Calculated properties

When In4As2NP in Cm (+2% uniaxial strain parallel to [001]) is calculated with MACE-MPA-0 (machine-learned potential) (remark: without LO-TO splitting), the highest optical phonon frequency at Γ is 427 cm⁻¹.
We ran HLE17 on RuKF6 in P312 and found that its calculated electronic band gap is 2.29 eV.